Calculations on BaIn2GaGe (Imm2, orthorhombic) with DFT (r2SCAN) yield a stiffness matrix element C11 of 58.1 GPa, a stiffness matrix element C12 of 46.3 GPa, a stiffness matrix element C13 of 37.4 GPa, a stiffness matrix element C22 of 65.5 GPa, a stiffness matrix element C23 of 23.0 GPa and a stiffness matrix element C33 of 77.6 GPa.

With DFT (r2SCAN), we obtain for tongbaite (chrome carbide) a stiffness matrix element C44 of 212 GPa, a stiffness matrix element C55 of 172 GPa and a stiffness matrix element C66 of 185 GPa.

Calculations on RbK2PtO2 (Pnnm, orthorhombic) with DFT (r2SCAN) yield a stiffness matrix element C11 of 41.2 GPa, a stiffness matrix element C12 of 22.5 GPa, a stiffness matrix element C13 of 19.0 GPa, a stiffness matrix element C22 of 28.0 GPa, a stiffness matrix element C23 of 19.4 GPa and a stiffness matrix element C33 of 52.3 GPa.

Calculations on Sc2Pt3In (P-3m1, trigonal) with DFT (r2SCAN) yield a stiffness matrix element C11 of 226 GPa, a stiffness matrix element C12 of 125 GPa, a stiffness matrix element C13 of 109 GPa, a stiffness matrix element C33 of 232 GPa, a stiffness matrix element C44 of 26.0 GPa and a stiffness matrix element C14 of 21.7 GPa.

Calculations on K6NbAs3O (P213) with r2SCAN+rVV10 yield a stiffness matrix element C11 of 36.4 GPa, a stiffness matrix element C12 of 15.5 GPa and a stiffness matrix element C44 of 13.6 GPa.

With DFT (r2SCAN), we obtain for CaZrNi2As2 (P63/mmc, hexagonal) a stiffness matrix element C11 of 223 GPa, a stiffness matrix element C12 of 101 GPa, a stiffness matrix element C13 of 63.3 GPa, a stiffness matrix element C33 of 131 GPa and a stiffness matrix element C44 of 47.5 GPa.

Calculations on BaSrCuO3 (Imm2) with DFT (r2SCAN) yield a stiffness matrix element C44 of 57.7 GPa, a stiffness matrix element C55 of 36.8 GPa and a stiffness matrix element C66 of 47.5 GPa.

Calculations on HfV2O6 (Cm, monoclinic) with r2SCAN+U yield a stiffness matrix element C11 of 316 GPa, a stiffness matrix element C12 of 97.5 GPa, a stiffness matrix element C13 of 132 GPa, a stiffness matrix element C22 of 313 GPa, a stiffness matrix element C23 of 111 GPa and a stiffness matrix element C33 of 265 GPa.

With DFT (r2SCAN), we obtain for DyNiAl2 (Cmcm, orthorhombic) a stiffness matrix element C44 of 68.0 GPa, a stiffness matrix element C55 of 105 GPa and a stiffness matrix element C66 of 56.3 GPa.

With r2SCAN+U, we obtain for stibivanite (VSb2O5) (C2/c, monoclinic) a stiffness matrix element C44 of 26.8 GPa, a stiffness matrix element C55 of 32.8 GPa, a stiffness matrix element C66 of 9.8 GPa, a stiffness matrix element C15 of 12.6 GPa, a stiffness matrix element C25 of 1.3 GPa and a stiffness matrix element C35 of 21.1 GPa.

Calculations on Sr2HfSnO6 (P21/c, monoclinic) with DFT (r2SCAN) yield a stiffness matrix element C11 of 281 GPa, a stiffness matrix element C12 of 114 GPa, a stiffness matrix element C13 of 111 GPa, a stiffness matrix element C22 of 282 GPa, a stiffness matrix element C23 of 95.3 GPa and a stiffness matrix element C33 of 294 GPa.

With DFT (r2SCAN), we obtain for BaBi7Ti6O24 (P1) a stiffness matrix element C45 of 0.0 GPa, a stiffness matrix element C46 of 1.7 GPa and a stiffness matrix element C56 of -7.8 GPa.

With DFT (r2SCAN), we obtain for Ag2CuSiS4 (I-4, tetragonal) a stiffness matrix element C16 of -0.9 GPa.

With DFT (r2SCAN), we obtain for KScP2O7 (P21/c) a stiffness matrix element C44 of 20.6 GPa, a stiffness matrix element C55 of 24.6 GPa, a stiffness matrix element C66 of 59.2 GPa, a stiffness matrix element C15 of 5.5 GPa, a stiffness matrix element C25 of 6.3 GPa and a stiffness matrix element C35 of -7.9 GPa.

With DFT (r2SCAN), we obtain for Pd8Ge2As (C2/m, monoclinic) a stiffness matrix element C46 of 10.0 GPa.

Calculations on YZr5 (P-62m) with DFT (r2SCAN) yield a stiffness matrix element C11 of 141 GPa, a stiffness matrix element C12 of 49.1 GPa, a stiffness matrix element C13 of 53.8 GPa, a stiffness matrix element C33 of 150 GPa and a stiffness matrix element C44 of 37.0 GPa.